At the a collision-limit estimate on PBE0-D3(BJ) level, the gas-phase reaction Co(MeCp)(C2H4)2 → Co(C2H4)2 + MeCp (remark: not checked against measurements) shows a log10 of an upper bound on the high-pressure rate constant in s⁻¹ (200 °C) of -7.1, a log10 of an upper bound on the high-pressure rate constant in s⁻¹ (300 °C) of -2.2 and a log10 of an upper bound on the high-pressure rate constant in s⁻¹ (400 °C) of 1.2.
According to ωB97M-V//PBE0-D3(BJ), gaseous ZrBr4 (10 Pa in 100 Pa of N2) (remark: not checked against measurements) has a log10 of the equilibrium fraction of formula units that are monomers (100 °C) of 0.0, a log10 of the equilibrium fraction of formula units that are monomers (200 °C) of 0.0, a log10 of the equilibrium fraction of formula units that are monomers (300 °C) of 0.0 and a log10 of the equilibrium fraction of formula units that are monomers (400 °C) of 0.0.
At the ωB97M-V/SMD//B3LYP-D4 with no outer waters level, the aqueous complexation reaction [Ru(NH3)4(H2O)2]2+ + NH3 = [Ru(NH3)5(H2O)]2+ + H2O (remark: this method missed its lab check; the method's mean absolute error on like measurements is 8.1 log units) shows a log10 of the binding constant at 25 °C of 6.4 and a standard Gibbs energy of reaction at 25 °C of -36.6 kJ/mol.
At the B3LYP-D4/C-PCM level, the transition state in the aqueous cleavage of the Ge-Si bond of Ge(SiH3)2F-SiH3 (a cluster model of SiGe) by F⁻ (3 further explicit waters, etchant at 1 mol/L, direct path with no adduct; at this point: Ge-F forms, Ge-O forms, Ge-Si breaks and H transfer) shows a Ge-Si distance (bond to the leaving group) of 4.064 Å and a magnitude of the imaginary frequency of 1067 cm-1.
According to TASK, a Ga vacancy near the interface of Al2O3 on GaN(0001) (4.2 Å into the GaN from interface 2, the N face, (000-1), of GaN against Al2O3, at a site bonded to 4 N) (remark: one site in one model; one charge is only metastable; the defect moves or rebonds away from this site; includes a wider rearrangement of the stack; not converged with the cell's size; an unsure charge correction; the same calculation in HSE06 missed its lab check) has a transition level above valence band of GaN (+4/+3) of -0.49 eV.
According to PBEsol, F replacing C in the Ti3AlC(001)/m-HfO2(001)/Ti3AlC(001) MIM stack (2.1 angstrom beneath interface no. 1 within the electrode, bonding partners 6 Ti, 7.5×10¹³ per square centimetre) (remark: one site in one model; includes a wider rearrangement of the stack; not checked against measurements) has a formation energy at the electrode's Fermi level (against F2 molecules and graphite) of -1.08 eV.
At the HSE06 level, a vacancy in diamond (C) (overall spin moment 0 μB when the defect charge is 0, 1 μB when it is -1, metastable arrangement when it is -1) (remark: the spin is unsure; may be a broken-symmetry spin state; such energies were too low in their lab check) shows a vertical emission energy if radiative (electron capture at charge 0) of 2.61 eV, a vertical photoionization energy (electron release from charge -1) of 2.83 eV, a vertical emission energy if radiative (hole capture at charge -1) of 2.47 eV and a vertical photoionization energy (hole release from charge 0) of 2.69 eV.
According to r2SCAN, an O atom (bonded to 2 In and 1 Ga; 2.65 Å from the defect) at an O vacancy holding two H (charge 0; as two H on metals; the missing O was bonded to 3 In and 1 Zn; nearest metals In at 2.0 Å, In at 2.2 Å, In at 2.3 Å, Zn at 3.1 Å and Ga at 3.6 Å) in amorphous mixed oxide of indium, gallium and zinc in the atomic proportions 2:1:1 (remark: such values missed their lab check; a learned potential made the glass) has a quadrupole coupling C_Q of ¹⁷O of 4.97 MHz and a field-gradient asymmetry η of 0.45.
According to harmonic transition-state theory on optB88-vdW//rev-vdW-DF2, the reaction Pt(CH3)2* + O* → Pt(CH2)(CH3)* + OH* on the Pt(111) surface (remark: the same calculation in rev-vdW-DF2 missed its lab check on barriers) has a log10 of the forward rate constant in s⁻¹ (200 °C, per site at unit coverages) of 0.3, a log10 of the forward rate constant in s⁻¹ (300 °C, per site at unit coverages) of 2.3, a log10 of the forward rate constant in s⁻¹ (400 °C, per site at unit coverages) of 3.7 and a log10 of the backward rate constant in s⁻¹ (300 °C, per site at unit coverages) of 1.3.
At the transition-state theory on r2SCAN+rVV10 level, the reaction Ru(EtCp)2 → C14H17Ru* + H* (by C-H scission, on the surface's metal atoms; Ru(EtCp)2 = bis(ethylcyclopentadienyl)ruthenium) at a full inhibitor layer of hexanethiol (bound by HexSH → C6H13S* + ½ H2; 5.6 per nm²) on bare TiN(100) (1.78 nm² cell, gas at 10 Pa) (remark: not checked against measurements; from a constrained structure, not a true saddle; its electronic state is in doubt; with estimated vibrations) shows a Arrhenius activation energy of the reaction from the adsorbed state (250 °C) of 6.82 eV, a log10 of the prefactor of the reaction from the adsorbed state in s⁻¹ (250 °C) of 13.5 and a log10 of the rate constant of the reaction from the adsorbed state in s⁻¹ (250 °C) of -52.2.
According to r2SCAN, the (111) ISF in AlAs in F-43m, no. 216 (electron concentration 2×10²⁰ cm⁻³) has an expansion normal to the fault of 0.025 Å.
According to rev-vdW-DF2, *N2H4 → *NH2NH + *H on NH*-precovered Ir(111), 3.9 NH* nm⁻² (A = 1.03 nm²) (remark: this method missed its lab check on clean surfaces' barriers; the layer has a lower arrangement that the search missed; the search may have missed a lower arrangement of the layer) has an activation barrier from the adsorbed reactant of 0.71 eV, a reverse activation barrier from the separately adsorbed products of 0.62 eV and an energy of the transition state less that on the clean surface, both relative to the gas of 0.51 eV.
At the LAK on r2SCAN geometries level, an In atom (bonded to 6 O; to 5 O without the defect; 2.50 Å from the defect) at interstitial H (charge -1; as a hydroxyl; nearest metals In at 2.5 Å, In at 2.7 Å, Zn at 2.7 Å, In at 2.7 Å and In at 2.9 Å) in low-density a-InGaZnO4 model with ρ = 5.53 g·cm⁻³ (remark: such values missed their lab check, which had only other elements; a learned potential made the glass; metals trap two of the electrons, and in HSE06 such forms are almost never as stable as charge +1; includes a lasting rearrangement of the glass) shows a quadrupole coupling C_Q of ¹¹⁵In of -160 MHz.
According to HSE06, ruthenium at the zirconium position in baddeleyite (ZrO2) (charge-state-specific ground-state geometry) (remark: not checked against measurements) has a transition level above valence band (0/-1) of 2.77 eV, a pressure coefficient of the transition level's height above the valence band (0/-1) of 9 meV/GPa and a pressure coefficient of the transition level's depth below the conduction band (0/-1) of -13 meV/GPa.
According to PBEsol ΔSCF on HSE06 geometries, an O atom (bonded to 1 Si at 1.57 Å and 1 Hf at 1.95 Å with an angle of 165°; 2.6 Å from the defect's centre; 0.7 Å into the amorphous SiO2 from the interface) at an O vacancy (charge -2; 1.8 Å into the monoclinic HfO2 from the interface) in a stack of monoclinic HfO2(001) film on an amorphous SiO2 substrate (remark: atoms' shifts narrowly missed their lab check; one small model of the interface) has a core-level O 1s binding-energy shift (relative to the same atom without the defect) of -0.54 eV, an initial-state part of the O 1s shift (relative to the same atom without the defect) of -0.34 eV and a final-state (screening) part of the O 1s shift (relative to the same atom without the defect) of -0.20 eV.
At the ωB97M-V//ωB97X-D3(BJ) level, gaseous MoCl4 (name: molybdenum tetrachloride) shows a Mo 4d share of the orbital emptied by vertical ionization of 59 %, a Cl 3p share of the orbital emptied by vertical ionization of 38 % and a root-mean-square radius of the orbital emptied by vertical ionization of 1.7 Å.
According to ωB97M-V//r2SCAN+rVV10, the ligand transfer F* + BCl3 → Cl* + BFCl2, which hands Cl to a top Al atom (originally bonded to 3 O and 3 F; already with 1 Cl in place of as many F) on (0001) surface of fluorinated α-Al2O3, 15.3 F atoms/nm² (cell area 1.37 nm²) (remark: not checked against measurements; a surface atom is also pulled from its site; the product has a lower form) has a reaction energy (from the separated reactants to the separated products) of 2.00 eV and a desorption energy of the gaseous product of 0.27 eV.
According to PBEsol, HfO2:(In,Ta) in the polar Pca2₁ phase, on 6.25% and 6.25% of cation sites respectively (zero stress, single Hf28In2Ta2O64 SQS, single domain, axis 1 ∥ long axis, axis 3 ∥ P (fluorite reference)) (remark: not checked against measurements) has a piezoelectric constant d33 of -2.0 pm/V, a piezoelectric constant d31 of -3.7 pm/V, a piezoelectric constant d32 of -1.5 pm/V, a piezoelectric constant d15 of -2.9 pm/V, a piezoelectric constant d24 of 7.6 pm/V and a piezoelectric constant d33,f of a clamped film (along c) of -3.60 pm/V.
At the HISS level, a Si dangling bond (backed by three Si, a centre of the Pb family) near the interface of SiO2 on biaxially strained Si0.75Ge0.25(110) (in-plane lattice constant of Si) (1.0 Å from interface 1 on the Si0.75Ge0.25 side) (remark: one site in one model; shallow levels aren't counted) shows a stable charge with the Fermi level at the VBM of Si0.75Ge0.25 of 0.00 e and a stable charge with the Fermi level at the CBM of Si0.75Ge0.25 of -1 e.
According to DLPNO-CCSD(T)/CBS//B3LYP-D4 plus ωB97M-V/SMD solvation, Si–Ge bond oxidation in SiH3-GeH3 (SiGe model cluster) by aqueous HO2⁻ (stepwise oxidative pathway, 1 M etchant, 3 added explicit waters) (remark: this method missed its lab check; ωB97M-V's barriers for Ge and SiGe are far above those from measured etch rates) has a Gibbs energy barrier at 25 °C (largest rise from the reactants or any minimum reached first) of 38.3 kJ/mol and a log10 of the Eyring rate per bond in s⁻¹ (25 °C, 1 mol/L of etchant) of 6.1.
At the r2SCAN+rVV10 level, the band of the antisymmetric Ge-H stretch of GeH2 bonded to Ge and Si (one mode per cell) at the reacting site after the step Ge2H6(g) → Ge2H5* + H* (at neighbouring atoms of two dimers in one row (bare Si and bare Si)) on clean Si(001)-2×1 (2.4 nm² cell) (remark: not checked against measurements; this method's intensities are noisy on Si and Ge, and weak ones by twofold or more; the product may have lower forms) shows an infrared intensity (per cell, field normal to the surface) of 6.6 km/mol.
According to rev-vdW-DF2 with HSE06 band edges, phosphorus at the nitrogen position in ordered In0.125Al0.875N in Cm, no. 8 (ordered-alloy cell, site 2a, Al coordination number 4, mean distance to these Al atoms 1.94 Å, with elemental reference states as the atomic chemical potentials) (remark: not checked against measurements) has a formation energy with Fermi level in mid gap of 3.22 eV and a most stable charge with Fermi level in mid gap of 0.00 e.
At the harmonic transition-state theory on rev-vdW-DF2 level, the reaction Si2H6* → 2 SiH3* on Si-terminated CoSi2(111) precovered with 16.1 Si per nm² (A = 1.12 nm²) (remark: this method missed its lab check on clean surfaces' barriers) shows a log10 of the forward rate constant in s⁻¹ (200 °C) of 1.6, a log10 of the forward rate constant in s⁻¹ (300 °C) of 3.4, a log10 of the forward rate constant in s⁻¹ (400 °C) of 4.6, a log10 of the backward rate constant in s⁻¹ (300 °C, per site at unit coverages) of -7.1 and a log10 of the reaction probability per collision from the gas (300 °C) of -8.9.
At the r2SCAN+rVV10 level, AlCl3 adsorbed on Ge(110), with one H on each top Ge atom (coverage 0.74 per nm², intact) shows a deformation energy of the surface of 0.10 eV, a deformation energy of the adsorbate of 0.26 eV, an interaction energy of the deformed adsorbate and surface of -1.12 eV, a nonlocal dispersion term of the adsorption energy of -0.27 eV, a zero-point energy change on adsorption of 0.02 eV and a highest harmonic wavenumber of the adsorbate of 571 cm-1.